Calculated properties

| Crystal | Space group | System | Theory | Remark | Result |
|---|---|---|---|---|---|
| alpha-cristobalite GeO2 | P41212 | (100) surface, 10.0 Å film | SevenNet-l3i5+D3(BJ) (machine-learned potential) | - | γ_surf 0.6 J m⁻² |
| Ru8Ge2BP | I4mm, No. 107 | - | DFT-PBEsol | doubtful: the cell and its end members may not have kept one structure | E_mix (ref. Ru4GeP and Ru4GeB, both P4mm) 6.677 meV atom⁻¹ |
| tantalum niobium phosphide (TaNbP2) | Pc, No. 7 | (010) surface, film 9.4 angstroms in thickness | PET-OMat-S (machine-learned potential) | - | γ_surf 2.2 J m⁻² |
| Ir-Cu-Al compound IrCu5Al6 | Pmmm, No. 47 | neutral vacant Cu site (Vac_Cu) (next to 8 Al and 6 Cu), 24-atom supercell, elemental reference states | PET-MAD-S 1.6 (machine-learned potential) | - | formation energy 0.2 eV |
| hafnium zirconium sulfide (HfZrS4) | P-3m1, No. 164 | Se substitutional on S (Se_S) (next to 3 Hf), on 1 of 16 sublattice sites | DFT (LDA) | doubtful: it includes the strain energy of another functional's geometry | substitution energy E_sub 0.7 eV |
| NbWGeSi3 | Amm2 | (010) surface, 6.9 Å film | DFT-PBEsol | - | average nearest-neighbor distance 2.575 Å; geometric slab thickness excluding atomic radii 5.146 Å; closest atom–atom distance 2.466 Å |
| B1 baria(110) surface | - | film 7.8 angstroms in thickness | DFT-PBE | doubtful: it includes the strain energy of another functional's geometry | γ_surf 0.6 J m⁻² |
| tungsten titanium iridium oxide (WTiIr2O8) | Immm, No. 71 | (001) surface, film 9.8 angstroms in thickness | DFT-PBE | - | work function 5.3 eV |
| La-Pt-In compound LaPt4In | I-4m2, No. 119 | neutral vacant In site (Vac_In), 24-atom supercell at +1% (001) epitaxial strain | DFT-PBEsol | - | N(E) within ~0.4 eV of EF 0.430 states/eV per atom |
| TeO2 | P212121 | (010) surface, 7.4 Å film | DFT-PBE | - | E_vac − E_CBM 2.1 eV |
| tungsten chromium silicide (WCrSi4) | Cmmm, No. 65 | (100) surface, film 8.9 angstroms in thickness | DFT-PBE | doubtful | N(E) within ~0.2 eV of EF 0.592 states/eV per atom |
| Cd4Se3S | P-43m, No. 215 | neutral vacant Se site (Vac_Se), 32-atom supercell, elemental reference states | RPBE | doubtful: it includes the strain energy of another functional's geometry | formation energy 2.8 eV |
| B2 FeCo(110) surface | Pm-3m, No. 221 | film 6.0 angstroms in thickness | DFT-PBEsol | - | γ_surf 2.7 J m⁻² |
| Zn2SeTe(11-20) surface | P3m1, No. 156 | film 6.2 angstroms in thickness | RPBE | - | IP 5.5 eV |
| GeSiO4(110) surface | C222_1, No. 20 | film 15.2 angstroms in thickness | DFT-PBE | - | IP 8.2 eV |
| AlCoLiNaO4 | Cm, No. 8 | - | PBE+U | doubtful: it includes the strain energy of another functional's geometry | E_mix (ref. Na2CoAlO4 and Li2CoAlO4, both C2/m) 21.45 meV atom⁻¹ |